Simulation summary

amorphous Ga2O3, O atom (bonded to 3 Ga at 1.88 to 1.91 Å), defect-free, quenched sample 4 / r2SCAN with semicore states (remark: such values missed their lab check; a learned potential made the glass) / ¹⁷O quadrupole coupling constant (C_Q) 6.05 MHz
InGaZnO4 in a low-density amorphous state at 5.24 g/cm³, O atom (bonded to 2 In, 1 Ga and 1 Zn; 3.66 Å from the defect) at an O vacancy (charge +2; the missing O was bonded to 2 In and 1 Ga; nearest metals In at 2.4 Å, Ga at 2.5 Å, In at 2.6 Å, Ga at 3.2 Å and In at 3.4 Å) / LAK on r2SCAN geometries (remark: such values missed their lab check; a learned potential made the glass) / ¹⁷O quadrupole coupling constant (C_Q) -3.87 MHz
amorphous indium zinc oxide with an atomic In:Zn ratio of 1:1, O atom (bonded to 4 In; 3.33 Å from the defect) at interstitial H (charge +1; as a hydroxyl; nearest metals In at 2.6 Å, Zn at 2.6 Å, In at 2.7 Å, In at 2.9 Å and In at 3.0 Å) / HSE06 on r2SCAN geometries (remark: such values missed their lab check; a learned potential made the glass; includes a lasting rearrangement of the glass) / ¹⁷O quadrupole coupling constant (C_Q) -1.60 MHz
amorphous mixed oxide of indium, gallium and zinc in the atomic proportions 1:3:6, O atom (bonded to 2 Ga and 2 Zn; 3.08 Å from the defect) at an O vacancy (charge 0; the missing O was bonded to 1 In, 1 Ga and 1 Zn; nearest metals Ga at 1.7 Å, In at 1.8 Å, Zn at 2.5 Å, Zn at 3.3 Å and Zn at 3.5 Å) / LAK on r2SCAN geometries (remark: such values missed their lab check; a learned potential made the glass) / ¹⁷O quadrupole coupling constant (C_Q) -1.81 MHz
amorphous indium gallium oxide with an atomic In:Ga ratio of 3:1, O atom (bonded to 4 In; 3.94 Å from the defect) at interstitial H (charge -1; as a hydroxyl; nearest metals In at 2.4 Å, In at 2.5 Å, In at 2.6 Å, Ga at 2.9 Å and In at 2.9 Å) / HSE06 on r2SCAN geometries (remark: such values missed their lab check; a learned potential made the glass; it may ionize in a larger cell; metals trap two of the electrons, and in HSE06 such forms are almost never as stable as charge +1) / ¹⁷O quadrupole coupling constant (C_Q) 2.52 MHz
In2O3 in the amorphous phase, O atom (bonded to 4 In; 3.69 Å from the defect) at interstitial H (charge +1; as a hydroxyl; nearest metals In at 2.6 Å, In at 2.6 Å, In at 2.8 Å, In at 2.8 Å and In at 3.5 Å) / HSE06 on r2SCAN geometries (remark: such values missed their lab check; a learned potential made the glass) / ¹⁷O quadrupole coupling constant (C_Q) 3.44 MHz
amorphous mixed oxide of indium, gallium and zinc in the atomic proportions 3:1:2, O atom (bonded to 1 In, 2 Ga and 1 Zn at 1.87 to 2.63 Å), pristine, quenched model 4 / HSE06 on r2SCAN geometries (remark: such values missed their lab check; a learned potential made the glass) / ¹⁷O quadrupole coupling constant (C_Q) 4.40 MHz
amorphous mixed oxide of indium, gallium and zinc in the atomic proportions 3:1:1, O atom (bonded to 2 Ga and 1 Zn; 3.25 Å from the defect) at interstitial H (charge -1; as a hydroxyl; nearest metals In at 2.6 Å, In at 2.6 Å, In at 3.2 Å, Ga at 3.3 Å and Zn at 3.7 Å) / DFT (r2SCAN) (remark: such values missed their lab check; a learned potential made the glass; metals trap two of the electrons, and in HSE06 such forms are almost never as stable as charge +1) / ¹⁷O quadrupole coupling constant (C_Q) 4.73 MHz / quadrupolar asymmetry parameter ηQ 0.88
amorphous mixed oxide of indium, gallium and zinc in the atomic proportions 2:2:1, O atom (bonded to 2 In and 1 Ga at 1.85 to 2.11 Å), pristine, quenched model 4 / HSE06 on r2SCAN geometries (remark: such values missed their lab check; a learned potential made the glass) / ¹⁷O quadrupole coupling constant (C_Q) 4.75 MHz
amorphous mixed oxide of indium, gallium and zinc in the atomic proportions 1:3:2, O atom (bonded to 1 In, 1 Ga and 1 Zn; 2.92 Å from the defect) at interstitial H (charge -1; as H on metal; nearest metals Zn at 1.7 Å, Zn at 1.7 Å, Zn at 2.4 Å, Zn at 3.1 Å and In at 3.1 Å) / DFT (r2SCAN) (remark: such values missed their lab check; a learned potential made the glass; usually not the lowest form at this charge) / ¹⁷O quadrupole coupling constant (C_Q) 4.08 MHz / quadrupolar asymmetry parameter ηQ 0.87
amorphous mixed oxide of indium, gallium and zinc in the atomic proportions 1:1:4, O atom (bonded to 1 In and 3 Zn; 3.74 Å from the defect) at interstitial H (charge -1; as H on metal; nearest metals Zn at 1.7 Å, Zn at 1.8 Å, Zn at 2.2 Å, Zn at 2.7 Å and Zn at 2.9 Å) / HSE06 on r2SCAN geometries (remark: such values missed their lab check; a learned potential made the glass; usually not the lowest form at this charge; the sign means little, as η is near 1) / ¹⁷O quadrupole coupling constant (C_Q) 1.93 MHz
amorphous In-Ga-Zn oxide (In:Ga:Zn = 2:1:1), O atom (bonded to 3 In and 1 Zn; 3.39 Å from the defect) at interstitial H (charge +1; as a hydroxyl; nearest metals Ga at 2.3 Å, Zn at 2.5 Å, In at 2.7 Å, Ga at 2.7 Å and Zn at 2.8 Å) / LAK on r2SCAN geometries (remark: such values missed their lab check; a learned potential made the glass) / ¹⁷O quadrupole coupling constant (C_Q) -1.25 MHz
amorphous mixed oxide of indium, gallium and zinc in the atomic proportions 2:1:2, O atom (bonded to 3 In and 1 Zn at 1.96 to 2.19 Å), pristine, quenched model 2 / HSE06 on r2SCAN geometries (remark: such values missed their lab check; a learned potential made the glass) / ¹⁷O quadrupole coupling constant (C_Q) 2.67 MHz
amorphous In-Ga oxide (In:Ga = 1:2), O atom (bonded to 1 In and 2 Ga; 2.42 Å from the defect) at an O vacancy (charge 0; the missing O was bonded to 4 Ga; nearest metals Ga at 1.8 Å, Ga at 2.1 Å, Ga at 2.3 Å, Ga at 2.3 Å and Ga at 3.2 Å) / LAK on r2SCAN geometries (remark: such values missed their lab check; a learned potential made the glass) / ¹⁷O quadrupole coupling constant (C_Q) 3.83 MHz
amorphous indium zinc oxide with an atomic In:Zn ratio of 1:5, O atom (bonded to 1 In and 3 Zn at 1.96 to 2.23 Å) (the higher in coupling of 2 such), pristine, quenched model 2 / DFT (r2SCAN) (remark: such values missed their lab check; a learned potential made the glass) / ¹⁷O quadrupole coupling constant (C_Q) -2.96 MHz / quadrupolar asymmetry parameter ηQ 0.80
amorphous indium zinc oxide with an atomic In:Zn ratio of 2:1, O atom (bonded to 4 In at 2.09 to 2.23 Å), pristine, quenched model 2 / DFT (r2SCAN) (remark: such values missed their lab check; a learned potential made the glass) / ¹⁷O quadrupole coupling constant (C_Q) 1.50 MHz / quadrupolar asymmetry parameter ηQ 0.45
amorphous mixed oxide of indium, gallium and zinc in the atomic proportions 3:2:1, O atom (bonded to 3 In and 1 Zn; 3.39 Å from the defect) at an O vacancy holding one H (charge +1; as H on metal; the missing O was bonded to 2 In and 2 Ga; nearest metals Ga at 2.1 Å, In at 2.2 Å, In at 2.2 Å, Ga at 2.4 Å and In at 3.5 Å) / HSE06 on r2SCAN geometries (remark: such values missed their lab check; a learned potential made the glass) / ¹⁷O quadrupole coupling constant (C_Q) 3.97 MHz
amorphous mixed oxide of indium, gallium and zinc in the atomic proportions 1:4:1, O atom (bonded to 1 In, 1 Ga and 2 Zn; 3.33 Å from the defect) at an O vacancy (charge 0; the missing O was bonded to 1 In and 1 Ga; nearest metals Ga at 1.6 Å, In at 1.7 Å, Ga at 2.8 Å, Zn at 3.0 Å and Ga at 3.7 Å) / HSE06 on r2SCAN geometries (remark: such values missed their lab check; a learned potential made the glass) / ¹⁷O quadrupole coupling constant (C_Q) -2.80 MHz
amorphous indium zinc oxide with an atomic In:Zn ratio of 5:1, O atom (neighbours Zn at 2.00 Å (which has 4 O), In at 2.06 Å (4 O), In at 2.18 Å (6 O), In at 2.33 Å (6 O); 3.22 Å from the defect) at an O vacancy (charge 0; the missing O was bonded to 3 In and 1 Zn; nearest metals In at 1.8 Å, Zn at 2.4 Å, In at 2.6 Å, In at 2.7 Å and In at 3.0 Å) / DFT (r2SCAN) (remark: such values missed their lab check; a learned potential made the glass; it may ionize in a larger cell) / ¹⁷O quadrupole coupling constant (C_Q) -3.04 MHz / quadrupolar asymmetry parameter ηQ 0.74
amorphous In-Ga-Zn oxide (In:Ga:Zn = 5:1:3), O atom (bonded to 3 In; 3.02 Å from the defect) at an O vacancy (charge +2; the missing O was bonded to 2 In and 2 Zn; nearest metals Zn at 2.3 Å, In at 2.6 Å, Zn at 2.8 Å, In at 2.8 Å and Ga at 3.1 Å) / LAK on r2SCAN geometries (remark: such values missed their lab check; a learned potential made the glass; includes a lasting rearrangement of the glass) / ¹⁷O quadrupole coupling constant (C_Q) 4.03 MHz
amorphous mixed oxide of indium, gallium and zinc in the atomic proportions 10:1:1, O atom (bonded to 2 In and 1 Zn; 3.65 Å from the defect) at interstitial H (charge +1; as a hydroxyl; nearest metals In at 2.7 Å, In at 2.7 Å, In at 2.8 Å, In at 2.8 Å and In at 2.9 Å) / DFT (r2SCAN) (remark: such values missed their lab check; a learned potential made the glass) / ¹⁷O quadrupole coupling constant (C_Q) 3.98 MHz / quadrupolar asymmetry parameter ηQ 0.45
amorphous mixed oxide of indium, gallium and zinc in the atomic proportions 4:2:3, O atom (bonded to 2 In, 1 Ga and 1 Zn; to 1 In, 1 Ga and 1 Zn without the defect; 2.92 Å from the defect) at interstitial H (charge +1; as a hydroxyl; nearest metals Zn at 2.3 Å, In at 2.6 Å, In at 2.6 Å, Zn at 2.6 Å and In at 3.0 Å) / HSE06 on r2SCAN geometries (remark: such values missed their lab check; a learned potential made the glass; the structure isn't a minimum in HSE06; includes a lasting rearrangement of the glass) / ¹⁷O quadrupole coupling constant (C_Q) 1.99 MHz
amorphous In-Ga-Zn oxide (In:Ga:Zn = 4:1:1), O atom (bonded to 2 In and 2 Zn; 2.66 Å from the defect) at interstitial H (charge +1; as a hydroxyl; nearest metals Zn at 2.4 Å, In at 2.5 Å, In at 2.6 Å, In at 2.7 Å and In at 2.7 Å) / LAK on r2SCAN geometries (remark: such values missed their lab check; a learned potential made the glass) / ¹⁷O quadrupole coupling constant (C_Q) 2.26 MHz
amorphous gallium zinc oxide with an atomic Ga:Zn ratio of 1:1, O atom (bonded to 1 Ga and 3 Zn; 2.99 Å from the defect) at interstitial H (charge +1; as a hydroxyl; nearest metals Ga at 2.4 Å, Ga at 2.6 Å, Zn at 2.6 Å, Zn at 2.6 Å and Zn at 2.6 Å) / LAK on r2SCAN geometries (remark: such values missed their lab check; a learned potential made the glass; includes a lasting rearrangement of the glass) / ¹⁷O quadrupole coupling constant (C_Q) 3.28 MHz
amorphous In-Zn oxide (In:Zn = 1:3), O atom (bonded to 4 Zn; 3.74 Å from the defect) at interstitial H (charge -1; as a hydroxyl; nearest metals In at 2.4 Å, Zn at 2.5 Å, Zn at 2.6 Å, Zn at 2.8 Å and Zn at 2.9 Å) / LAK on r2SCAN geometries (remark: such values missed their lab check; a learned potential made the glass; it may ionize in a larger cell; metals trap two of the electrons, and in HSE06 such forms are almost never as stable as charge +1; includes a lasting rearrangement of the glass) / ¹⁷O quadrupole coupling constant (C_Q) -2.16 MHz